DFT results

formula, system, method, remark, result
(CH3)3CNH2 adsorbed on Cu(111), -, rev-vdW-DF2, -, shortest bond from adsorbate N to surface Cu 2.13 Å; longest C-C bond length within the adsorbate 1.54 Å; C-N bond length within the adsorbate 1.50 Å
atomic N adsorbed on Mo(110) precovered with 7.1 NH per nm², 1.12 nm² cell, optB88-vdW//rev-vdW-DF2, the same calculation in rev-vdW-DF2 missed its lab check on clean surfaces; the layer has a lower arrangement that the search missed; the search may have missed a lower arrangement of the layer, formation energy (against NH3(g) and H2(g)) -0.79 eV; change in adsorption energy from the clean surface (positive if weaker) 0.22 eV
gaseous ethylenediamine, "N atom (bonded to 2 H and C; N-C 1.47 Å), isolated gas-phase molecule", PBEsol ΔSCF on r²SCAN+rVV10 geometries, -, "core-level N 1s binding energy (from the vacuum level, calibrated to one measured line) 405.02 eV; core-level N 1s binding-energy shift (relative to N bonded to 3 H in gaseous NH3) -0.50 eV"
gas-phase reaction Sc(MeCp)3 → Sc(cyclo[C(CH2)CHCHCHCH])(MeCp) + MeCpH, MeCpH: 1-methylcyclopentadiene, PBE0-D3(BJ), "the same calculation in ωB97M-V missed its lab check on main-group barriers; the saddle lies below the separated products; a bond opens before this saddle, over an unknown barrier", activation enthalpy at 298 K (one step) 159.7 kJ/mol; activation entropy at 298 K and 1 bar (one step) -28 J/(mol K)
the second intermediate in the aqueous cleavage of the Si-N bond of Si(NHSiH3)2F-NHSiH3 (a cluster model of silicon nitride) by H3PO4, "3 further explicit waters, etchant at 1 mol/L, associative path; at this point: adduct", B3LYP-D4/C-PCM, -, Si-N distance (bond to the leaving group) 1.719 Å; Si-O distance (new bond) 1.704 Å; angle between the new bond and the bond to the leaving group 119 degrees
rutile-phase TiO₂ containing 1 Sr in place of Ti and 1 vacant O site per 16 formula units, "lowest-energy arrangement identified, zero stress, space group Cm (No. 8), axes of the ideal rutile cell with a ≤ b", DFT (PBEsol), "not checked against measurements; the rutile cell is partly reconstructed; the rutile cell can't hold a distortion that may lower it; the cell is polar, so this may be a frozen ferroelectric's response; undoped rutile TiO2 comes out much too soft; includes local shifts around the defects", ionic polarization from formal charges 14.8 μC/cm²
HCN* → CH* + N* on Ru(101̄5), -, r²SCAN+rVV10//rev-vdW-DF2, the same calculation in rev-vdW-DF2 missed its lab check, activation barrier from the adsorbed reactant 0.89 eV; energy of the transition state relative to the gas-phase reactant -2.06 eV
amorphous TiO₂ surface with an OH density of 4.1 nm⁻², "reaction O-H* + Ru(EtCp)2 → O-Ru(EtCp)* + EtCpH (Ru(EtCp)2 = bis(ethylcyclopentadienyl)ruthenium) at a full inhibitor layer of aniline (bound by aniline + OH* → C6H6N* + H2O; 2.7 per nm²), less one molecule per cell,, supercell area 1.46 nm², p_gas = 10 Pa", transition-state theory on HSE06-D3(BJ)//r²SCAN+rVV10, not checked against measurements; one patch of a glass that a learned potential made; the separated products may be too high; with estimated vibrations, Arrhenius activation energy of desorption of the gaseous product (250 °C) 0.89 eV; log10 of the rate constant of desorption of the gaseous product in s⁻¹ (250 °C) 9.7
"SiO₂(101) (α-cristobalite, single SiOH: 4.9 nm⁻²)", "Ru atom (in HRu; bonded to H, and to 3 O of the surface) of the adsorbed product of the step O-Ru(C5H5)* + H2 → O-RuH* + CpH (earlier: RuCp2 binds at O-H and loses Cp as CpH), θ = 0.61 nm⁻²", PBEsol ΔSCF on r²SCAN+rVV10 geometries, not checked against measurements; the product may have lower forms; about the mean of a spin-split line; less sure for a transition metal in a compound, core-level Ru 3d5/2 binding-energy shift (relative to Ru bonded to 10 C in gaseous RuCp2) 0.30 eV
SiH₃CH₃ surface species on a Mo₃Si(110) slab with silicon termination, -, rev-vdW-DF2, this method missed its lab check on binding energies, harmonic free energy of adsorption at 10 Pa (200 °C) -0.19 eV; harmonic free energy of adsorption at 10 Pa (300 °C) 0.06 eV; harmonic free energy of adsorption at 10 Pa (400 °C) 0.31 eV
the gas-phase ion-pair formation e⁻ + In(C5Me5)Me2 → In(C5Me5)Me⁺ + CH3⁻ + e⁻, -, B2GP-PLYP-D3(BJ)//ωB97X-D3(BJ), not checked against measurements, thermochemical threshold energy at 0 K 7.81 eV
OH-terminated amorphous HfO₂ (6.7 OH nm⁻²), "Hf atom (bonded to 4 O, and to 3 O of the surface) of intact adsorbed Hf(OMe)4, θ = 0.84 nm⁻²", r²SCAN ΔSCF on r²SCAN+rVV10 geometries, "not checked against measurements; one small patch, and a learned potential made the glass; less sure for a transition metal in a compound", core-level Hf 4f7/2 binding-energy shift (relative to Hf bonded to 4 O in gaseous Hf(OMe)4) -0.25 eV; initial-state part of the Hf 4f7/2 shift (relative to Hf bonded to 4 O in gaseous Hf(OMe)4) 1.21 eV; final-state (screening) part of the Hf 4f7/2 shift (relative to Hf bonded to 4 O in gaseous Hf(OMe)4) -1.46 eV